r²SCAN gives a Zn atom (bonded to 4 O; 3.25 Å from the defect) at an O vacancy holding one H (charge +1; as H on metal; the missing O was bonded to 2 In and 1 Ga; nearest metals Ga at 1.8 Å, In at 2.0 Å, In at 2.4 Å, Zn at 3.2 Å and Zn at 3.3 Å) in amorphous phase of InGaZnO4 (3 K/ps quench) (remark: such values missed their lab check; a learned potential made the glass; the sign means little, as η is near 1) a QCC C_Q for Zn-67 of -16.4 MHz and an electric field gradient asymmetry parameter of 0.90.